Computed values

crystal; symmetry; system; functional; remark; swap energy ΔE_swap for two nearby atoms [eV]
YAl3O6; C2/c; Al and Y on each other's sites, charge: 0; r2SCAN; -; 2.37
orthorhombic SrSnO3; Pnma; Sn and Sr on each other's sites, charge: 0; r2SCAN; -; 4.60
orthorhombic perovskite GeO3Zn; -; Ge–Zn exchange defect, charge: 0; r2SCAN; -; 1.17
FNa5O16Si4Tb4; I-4, tetragonal; Na–Tb exchange defect, charge: 0; r2SCAN; -; 1.40
chalcopyrite-ordered In0.5Ga0.5As; -; Ga–In exchange defect, charge: 0; r²SCAN+rVV10; -; 0.15
Ge3Ir2Y3; Cmcm, orthorhombic; Ge–Ir exchange defect, charge: 0; r2SCAN; -; 1.46
alpha-LaS2; -; La–S exchange defect, charge: 0; r2SCAN; ends as another defect, in which an exchanged atom lies far from the site that it was given; 6.81
B3Rh7; P63mc, hexagonal; B–Rh exchange defect, charge: 0; r2SCAN; ends as another defect, in which an exchanged atom lies far from the site that it was given; 4.60
O9V2Zn4; P21, monoclinic; V–Zn exchange defect, charge: 0; r2SCAN; -; 1.98
ordered TiGe0.5Si0.5; P21/m, monoclinic; Ge–Si exchange defect, charge: 0; r2SCAN; -; 0.16
Cu3Pt; Pm-3m, cubic; Cu–Pt exchange defect, charge: 0; r2SCAN; -; 0.54
NdMg2Pd9; P4/mmm; Mg and Nd on each other's sites, charge: 0; r2SCAN; -; -0.15
ordered Sc0.125Al0.875N; Cm, monoclinic; Al–Sc exchange defect, charge: 0; r2SCAN; -; -0.65
BaO7Te2Zn; Ama2, orthorhombic; Te–Zn exchange defect, charge: 0; r2SCAN; -; 3.02
CrMg2N3; Cmc21, orthorhombic; Cr–Mg exchange defect, charge: 0; r2SCAN; -; 1.40
MgN2Zr; I41/amd, tetragonal; Mg–Zr exchange defect, charge: 0; r2SCAN; -; 0.41
hexagonal Fe3Sn; -; Fe–Sn exchange defect, charge: 0; r2SCAN; -; 2.05
La4Ni3O8; I4/mmm, tetragonal; La–Ni exchange defect, charge: 0; r²SCAN+U; ends as another defect, in which an exchanged atom lies far from the site that it was given; 2.68
brownmillerite Ca2GaMnO5; Ima2, orthorhombic; Ga–Mn exchange defect, charge: 0; r²SCAN+U; -; 1.05
Cr6Ge6Y; Amm2, orthorhombic; Cr–Ge exchange defect, charge: 0; r2SCAN; -; 1.95
antiperovskite Mn3SnN; Pm-3m; Mn and Sn on each other's sites, charge: 0; r2SCAN; -; 3.17
O7TiV2; Pa-3, cubic; Ti–V exchange defect, charge: 0; r2SCAN; -; 1.33
La4Si7; C2/m, monoclinic; La–Si exchange defect, charge: 0; r2SCAN; ends as another defect, in which an exchanged atom lies far from the site that it was given; 4.58
YCoGe; Pnma; Co and Ge on each other's sites, charge: 0; r2SCAN; -; 1.87